{"compound": "slab model of the monoclinic HfO₂ (-111) surface (P21/c, free-standing, 5 cation layers)", "system": "adsorbate density 4 HF/44 Å² on each face", "method": "LDA on r2SCAN+rVV10 geometries", "remark": "not checked against measurements; sensitive to the arrangement of H", "magnitude of the vacuum-level offset between the two faces [eV]": 0.00}
{"compound": "a-SiO₂ with OH coverage of 4.1 nm⁻²", "system": "O atom (in a molecule with no bond to the surface; bonded to P; accepting 2 H bonds from O) of intact adsorbed BuPO3H2, adsorbed at a surface density of 0.69 × 10¹⁴ per cm²", "method": "PBEsol ΔSCF on r2SCAN+rVV10 geometries", "remark": "its lab check passed, but had no case like this; one small patch, and a learned potential made the glass; the surface is metastable, as it has a lower form", "O 1s binding energy (referenced to the vacuum level of the adsorbate-free surface, calibrated to one measured line) [eV]": 537.22, "O 1s chemical shift referenced to the substrate's own O 1s line [eV]": -0.94}
{"compound": "a-InGaZnO₄ model prepared by cooling at 3 K/ps", "system": "H atom (neighbours In at 1.97 Å (which has 5 O), In at 2.03 Å (6 O); nearest O at 2.55 and 2.55 Å) at an O vacancy holding two H (charge 0; as two H on metals; the missing O was bonded to 3 In and 1 Zn; nearest metals Zn at 1.9 Å, In at 2.2 Å, In at 2.2 Å, In at 2.3 Å and Ga at 3.1 Å)", "method": "LAK on r2SCAN geometries", "remark": "such values missed their lab check, which had only other elements; a learned potential made the glass", "²H quadrupolar coupling constant (C_Q) [MHz]": 0.048, "ηQ": 0.20}
{"compound": "reaction [Cr(H₂O)₆]³⁺ + C₂H₂N₃⁻ ⇌ [Cr(C₂H₃N₃)(OH)(H₂O)₄]²⁺ + H₂O in aqueous solution", "system": "ligand, in any protonation state: 1,2,4-triazole", "method": "ωB97M-V/SMD//B3LYP-D4 with 12 explicit outer waters", "remark": "this method missed its lab check; the method's mean absolute error on like measurements is 1.8 log units", "log10 of the stability constant at 25 °C": 8.2, "standard reaction Gibbs energy at 25 °C [kJ mol⁻¹]": -46.7}
{"compound": "step from Si₂H₆* + Cl* to SiH₃SiH₂* + HCl* on the C49-TiSi₂(021) slab terminated by silicon (axes chosen so that b > c > a)", "method": "optB88-vdW//rev-vdW-DF2", "remark": "not checked against measurements", "surface reaction energy ΔE, each adsorbate in its own cell [eV]": 0.60}
{"compound": "non-crystalline In₂O₃", "system": "O atom (bonded to 4 In at 2.10 to 2.24 Å), quenched sample no. 2, free of defects", "method": "DFT (r2SCAN)", "remark": "such values missed their lab check; a learned potential made the glass", "¹⁷O NMR quadrupolar coupling parameter C_Q [MHz]": -2.62, "ηQ": 0.31}
{"compound": "hydroxylated monoclinic ZrO2(-111), with 4.5 bridging OH per nm²", "system": "reaction [C2H3O2]* + Ru(tmm)(CO)3 → [C2H3O2]Ru(tmm)(CO)2* + CO (Ru(tmm)(CO)3 = tricarbonyl(trimethylenemethane)ruthenium) at a full inhibitor layer of acetic acid (bound by AcOH + OH* → C2H3O2* + H2O; 4.5 per nm²), 1.33 nm² cell, gas at 10 Pa", "method": "transition-state theory on rev-vdW-DF2//r2SCAN+rVV10", "remark": "not checked against measurements; with estimated vibrations", "Arrhenius activation energy of the surface reaction starting from the adsorbed state at 250 °C [eV]": 2.17, "log10 of the rate constant from the adsorbed state in s⁻¹ at 250 °C": -7.8, "log10 of the back-reaction rate constant in s⁻¹ at 250 °C": 9.8, "Arrhenius activation energy of the gaseous product's desorption step, 250 °C [eV]": 0.31, "decadic logarithm of the rate constant for release of the gaseous product from the surface in s⁻¹ at 250 °C": 11.2, "log10 of the reactive uptake coefficient at 250 °C": -20.4}
{"compound": "gas-phase ligand exchange SiH3N(CH3)2 + Zn(C2H5)2 → SiH3CH2CH3 + Zn(N(CH3)2)(C2H5)", "method": "ωB97X-D3(BJ)", "distance between the Si and N atoms of the reacting bond in the first reactant [angstrom]": 1.72, "first-reactant Mayer bond order for the Si–N bond that undergoes reaction": 1.11, "net charge on the Si atom in reactant 1 by Hirshfeld partitioning [e]": 0.34, "second reactant's reacting Zn–C bond length [angstrom]": 1.96, "BO_Mayer(Zn–C) of the reacting bond in reactant 2": 0.97, "Hirshfeld atomic charge q(Zn) in the second reactant [e]": 0.48}